| Formula | Symmetry | System | Functional | Remark | Result | experimental value |
|---|---|---|---|---|---|---|
| MgZnGa4O8 | C2/m | neutral O vacancy (next to 3 Ga and 1 Zn), 28-atom cell, from the pure elements | GGA-PBEsol | - | defect formation enthalpy ΔHf 4.64 eV | - |
| Ba₂Mg₃Si₄ | P-1 | As substitutional on Si (site 2 of 4), 1 of 16 replaced | HSE06 | - | electronic density of states near the Fermi level (within about 0.4 eV) 0.191 states/eV per atom | - |
| Pt3In | P63/mmc | (0001) surface, 11.5 Å film | WC | doubtful: it includes the strain energy of another functional's geometry | E_surf 1.61 J/m² | - |
| AlNbO₄ | P2 | P substitutional on O (site 4 of 6), 1 of 24 replaced | r²SCAN | - | substitution energy E_sub 6.09 eV | - |
| Pt₄AgPdGe₂ | Cm | - | GGA-PBEsol | - | electronic density of states near the Fermi level (within about 0.4 eV) 0.364 states/eV per atom; ΔH_mix relative to Pt₂PdGe (C2/m) and Pt₂AgGe (C2/m) 4.184 meV/atom | - |
| Ru₃Ir₂Cu₂Al₃ | P-1 | neutral Ru vacancy defect (14-fold site), 30-atom supercell | GGA-PBEsol | - | electronic density of states near the Fermi level (within about 0.4 eV) 0.859 states/eV per atom | - |
| CaPt₂GaSn (100) surface | P4/nmm | 8.5 Å thick | HSE06 | - | WF 3.92 eV | - |
| Al₂S₃ | I4₁md | - | vdW-DF2 | - | formation energy per atom -1.35 eV atom⁻¹ | Al2S3 (P61): formation enthalpy = -172.9 kcal/mol, or -1.5 eV/atom (298 K, combustion microbomb calorimetry) |
| GaAlTeSe | P3m1 | neutral Al vacancy defect (site 3 of 4), 48-atom supercell | DD-PBE0 | - | highest spin magnetic moment among all atomic sites 0.087 μB | - |
| Ca2MgO3 | P-3m1 | P substituting for O (next to 3 Ca and 3 Mg), 1 in 12 | HSE06 | - | theoretical largest Eg near the Fermi energy 2.469 eV; theoretical energy separation between the highest filled and lowest empty states 1.062 eV; total spin moment ms of the cell 1 μB; highest spin magnetic moment among all atomic sites 0.445 μB | - |
| Ti2MoRu | P4/mmm | neutral Ti vacancy, 32-atom cell, from the pure elements | GGA-PBEsol | - | defect formation enthalpy ΔHf 4.01 eV | - |
| CsPbIrH₆ | P3m1 | neutral Cs vacancy defect, 72-atom supercell | r2SCAN0 | doubtful | theoretical largest Eg near the Fermi energy 1.749 eV | - |